Calculated properties

1. LiSrLa3MnO8 (Amm2, #38): DFT (r2SCAN) band gap of the r2SCAN run from which G0W0 starts 2.56 eV
2. Ba2AuI5 (C2/m, #12): HSE06 hybrid DFT formation energy -1.5 eV/atom
3. La2RuVO6 (P21/c, #14): r2SCAN+U (remark: the magnetic order is undecided) magnetic moment 0.0 μB/atom
4. K2PdPo2 (Immm, #71): r2SCAN meta-GGA volume 35 Å³/atom
5. Th2MgH6 (I4/mmm, #139): r2SCAN+rVV10 formation energy -0.5 eV/atom
6. bismuth sesquioxide (Iba2, #45), compare: structure: RPBE against the same structure energy in RPBE above the lower structure in its try's report -3 meV per atom
7. PtIn (P213, #198): DFT (PBE) shear modulus 29.2 GPa, Young's modulus 82 GPa
8. RbPuO4 (P4/mmm, #123): r2SCAN meta-GGA largest atomic moment 1.03 μB, magnetisation 0.00 T, lead of parallel spins over the best other order -26.5 meV per magnetic atom
9. PdSn2Bi (P-3m1): r2SCAN meta-GGA volume 26 Å³/atom
10. Na2TeBr6 (P-31m, #162): HSE06 hybrid DFT theoretical least direct gap 3.01 eV
11. Ag3Au2In5Se10 (P1, #1): r2SCAN+rVV10 volume 27 Å³/atom
12. Ba2GaSn3H (P3m1, #156): r2SCAN meta-GGA formation energy -0.6 eV/atom
13. RbCuCrF6 (C2, #5): r2SCAN meta-GGA spin polarisation of a current along its best direction 0.0 %, largest altermagnetic splitting 0.00 eV, mean altermagnetic splitting 0.000 eV
14. Rb2Sr2Ir2O9 (P3, #143): r2SCAN meta-GGA formation energy -1.7 eV/atom
15. Li2PdPb (Fm-3m, #225): r2SCAN meta-GGA formation energy -0.4 eV/atom
16. YPdZnSi2 (I-4m2, #119): r2SCAN meta-GGA formation energy -0.8 eV/atom